Simulation summary

Within DFT (PBE), wurtzite CdS (under biaxial strain of +1.5% in the (0001) plane) (remark: doubtful) is found to have a mean clamped-ion dielectric constant of 6.234 and a static refractive index n(0) averaged over directions of 2.497. In experiments on unstrained CdS (P63mc), the electronic permittivity is 5.26 and the refractive index is 2.34 (low-intensity index).